Calculated properties

LiLa2FeO6 (R-3, no. 148), under biaxial strain of -3% in the (11-20) plane by DFT (PBEsol) (remark: not the ground state; doubtful) -> directionally averaged hole effective mass (harmonic mean) 1.027 m_0
ordered Mg0.5Zn0.5O (P3m1, no. 156), uniaxial strain ∥ [11-20]: +3%, transverse dimensions constant by r2SCAN meta-GGA (remark: doubtful) -> directionally averaged hole effective mass (harmonic mean) 0.864 m_0
MgV2O6 (P-31m) by r2SCAN meta-GGA -> directionally averaged hole effective mass (harmonic mean) 1.368 m_0
Pb2SnTiO6 (Fm-3m, no. 225) by DFT (PBEsol) -> directionally averaged hole effective mass (harmonic mean) 0.527 m_0, Voigt–Reuss–Hill shear modulus 48.45 GPa, Hill Young's modulus EH 133.1 GPa, stiffness matrix element C11 296.6 GPa, stiffness matrix element C12 115.7 GPa